Simulation summary

r²SCAN gives Sc2HfPd in P4/mmm a calculated Eg of 0.00 eV.
r²SCAN gives Sc2Hf2Rh3 in R-3m an ε″ (interband, 0.5 eV) of 12, an ε″ (interband, 0.75 eV) of 18, an ε″ (interband, 1 eV) of 21, an ε″ (interband, 1.25 eV) of 26, an ε″ (interband, 1.5 eV) of 27 and an ε″ (interband, 2 eV) of 18.
r²SCAN gives monoclinic Ag2Ba8As in Cm, #8 a number of 4p electrons per arsenic atom in filled states of 5.0 and an occupied As 4p band centre relative to EF of -2.22 eV.
r²SCAN predicts that BaB4O7 in Pmn21 has a calculated Eg (direct) of 7.91 eV.
r²SCAN+rVV10 shifted to the HSE06 gap gives CsTbTe4 in P4/nbm (remark: 4f levels left out) a calculated absorption onset relative to the band gap of 1.24 eV, an energy at which direct absorption first reaches 10 per micrometre of 2.02 eV, a direct-transition absorption coefficient α(589 nm) of 11 per μm and an ideal solar conversion efficiency of a 0.5 micron thick PV cell without phonon-assisted absorption of 5.8 %.
r²SCAN gives Y3Pt2Sn4 in C2/m a shortest Pt–Sn distance of 2.61 angstrom, a shortest Y–Pt distance of 2.93 angstrom and a shortest Y–Sn distance of 3.12 angstrom.
r²SCAN+rVV10 predicts that Ba3BeZr6Cl18 in R-3c has a convex hull distance ΔE_hull of 5 meV/atom, a cohesive energy of the solid of 4.80 eV atom⁻¹ and a mass density of 3.77 g/cm³.
r²SCAN predicts that WGe2 in Pnma has a formation energy from the elements of 0.07 eV atom⁻¹.